1. Si (Fd-3m), ordered alloy with C on 1 of 8 Si sites, Si₇C (P-43m), uncharged cell, stretched in the [111] direction with all other strains free to relax: DFT-r2SCAN volume change at 1% tensile strain 0.7 %, volume change at 2.5% tensile strain 1.7 %, volume change at 5% tensile strain 3.5 %, volume change at 7.5% tensile strain 5.3 %, volume change at 10% tensile strain 7.2 %, volume change at 11.8% tensile strain 8.7 %
2. polar orthorhombic (Pca21) HfO2 with Y on 6.25% of the cation sites, Ti on 3.12% of the cation sites and compensating vacancies on 1.56% of the O sites, stress-free, one quasi-random Hf29Y2TiO63 cell, uniform polarization reversal through the tetragonal structure: r2SCAN+rVV10 (remark: the tetragonal structure is distorted) average anion displacement relative to the cations 0.534 Å, Z* of an anion averaged over its travel -1.95 e
3. wurtzite AlN (P63mc), interstitial Zn, with the pure elements as reservoirs: DFT-HSE06 (remark: a lower state may be missing; not checked against measurements) formation energy (EF = Eg/2) 6.23 eV, defect charge state q (EF at midgap) 2 e, defect formation energy at the valence band maximum (q = +2) 0.64 eV, defect formation energy at the valence band maximum (q = 0) 8.60 eV, defect formation energy at the valence band maximum (q = -1) 14.20 eV
4. the reaction SiClN(CH3)2* → N(CH3)2* + SiCl* on Si-terminated C54-TiSi2(111): r2SCAN+rVV10//rev-vdW-DF2 (remark: the same calculation in rev-vdW-DF2 missed its lab check) forward activation barrier from the adsorbed reactant 0.61 eV
5. amorphous SiO₂ surface at a coverage of 4.1 Si-CH₃ groups per nm², surface C atom (bonded to 3 H, and to C of the adsorbate; 1.3 Å above the adsorbate-free surface's top heavy atom) beside reacted 3-hexyne (turned into C7H13 (with CH3 from the slab, on Si)), adsorbed at an areal density of 0.69/nm²: PBEsol ΔSCF on r2SCAN+rVV10 geometries (remark: its lab check passed, but had no case like this; one small patch, and a learned potential made the glass; other products may be lower) C 1s binding energy (referenced to the vacuum level of the adsorbate-free surface, calibrated to one measured line) 289.70 eV
6. the reactant complex of the gas-phase abstraction RuCl4 + H → RuCl3 + HCl, doublet: r2SCAN-D4//ωB97X-D3(BJ) (remark: not checked against measurements; a ground state's spin is unsure; spin-contaminated) ΔH(298 K) relative to separated reactants -171.7 kJ mol⁻¹
7. transition state for HfI₄ + SiH₃OH → Hf(OSiH₃)I₃ + HI in the gas phase, singlet path; second reactant: a molecular model of a lone silanol, in its smallest model; surface modeled: silica: ωB97X-D3(BJ) breaking Hf–I bond length 3.05 Å, Hf-I Mayer bond order (breaking bond) 0.44, breaking H–O bond length 1.44 Å, H-O Mayer bond order (breaking bond) 0.18, length of the forming Hf–O bond 2.01 Å, MBO(Hf···O) for the bond being formed 0.81
8. gas-phase dissociative ionization e⁻ + SiF3(OiPr) → SiF2(OiPr) + F⁺ + 2 e⁻: PBE0-D3(BJ)//ωB97X-D3(BJ) (remark: not checked against measurements) thermochemical threshold Eth(0 K) 24.20 eV
9. amorphous InGaZnO4, Ga atom (bonded to 4 O; 3.64 Å from the defect) at an O vacancy (charge 0; the missing O was bonded to 1 In and 3 Ga; nearest metals Ga at 1.8 Å, Ga at 2.3 Å, Ga at 2.3 Å, In at 2.4 Å and Ga at 3.6 Å): DFT-r2SCAN (remark: not checked against measurements; a learned potential made the glass; it may ionize in a larger cell; with the core hole its sign may differ) initial-state Ga 1s core-level binding energy shift relative to the Ga average in the defect-free film 0.12 eV, initial-state Ga 1s core-level shift (CLS) from the same atom's binding energy in the pristine structure -0.05 eV
10. F_O in amorphous In-Ga oxide (In:Ga = 1:1), O position with first-shell Ga at 1.98, 2.04 Å and In at 2.16, 2.54 Å in the undefected host, EF at the CB minimum, (1/2)F₂ and (1/2)O₂ as energy references: DFT-r2SCAN (remark: a learned potential made the glass; not checked against measurements; one site in one model) defect formation energy E^f[X^q] for q = +1 -0.94 eV
11. amorphous mixed oxide of indium, gallium and zinc in the atomic proportions 5:1:6, In atom (bonded to 4 O; 3.86 Å from the defect) at an O vacancy (charge 0; the missing O was bonded to 1 In, 1 Ga and 1 Zn; nearest metals Ga at 1.5 Å, Zn at 1.7 Å, In at 2.4 Å, Zn at 3.2 Å and In at 3.7 Å): DFT-r2SCAN (remark: such values missed their lab check, which had only other elements; a learned potential made the glass) ¹¹⁵In quadrupolar coupling constant C_Q 291 MHz, EFG asymmetry parameter η 0.73
12. HfZrO4 (P-1), Na on Hf's site, an ordered alloy, with the pure elements as reservoirs: r2SCAN with HSE06 band edges (remark: not checked against measurements) formation energy (EF = Eg/2) 7.81 eV, defect charge state q (EF at midgap) -3 e
13. Mo (110), bare, reaction MoOCl4 → MoOCl4* (between the inhibitors) at a full inhibitor layer of butanal (bound by butanal → C4H7O* + ½ H2; 5.9 per nm²), less one molecule per cell,, surface cell area 1.54 nm², p = 10 Pa: transition-state theory on rev-vdW-DF2//r2SCAN+rVV10 (remark: not checked against measurements; from a constrained structure, not a true saddle; the adsorbed precursor is ionized, so this holds only at about one per cell; the top may be a constrained point on the way into the layer; with estimated vibrations) Arrhenius parameter Ea for the rate constant from the adsorbed state at 400 °C 0.84 eV, base-10 logarithm of the unimolecular rate constant from the adsorbed state in s⁻¹ at 400 °C 6.3, log10 of the forward rate per site in s⁻¹ at 400 °C, ignoring the reverse reaction 4.0
14. ion-pair production of H⁻ and the loosely bound complex [GeH₂]⁺ from GeH₃ by electron impact in the gas phase: ωB97M-V//ωB97X-D3(BJ) (remark: not checked against measurements) thermochemical threshold Eth(0 K) 10.33 eV
15. defective α-AlF₃(01-12) surface with one AlF₃ added as an ad-unit, reaction AlBr* + F* + HBr(g) → AlBr2* + HF(g) at the added Al atom (originally bonded to 5 F), A = 1.92 nm² per surface cell: r2SCAN+rVV10 (remark: not checked against measurements; a state may be metastable) ΔE_rxn for the ligand-uptake step 0.48 eV
16. single Ru adatom on the W(110) surface alloy with 25 at.% Pb in the outermost layer: r2SCAN+rVV10 (remark: this method missed its lab check on metal adatoms; the adatom is metastable, as it's lower once it enters or rearranges the surface; the added element's arrangement is assumed) adatom binding energy relative to the free atom (negative = bound) -5.617 eV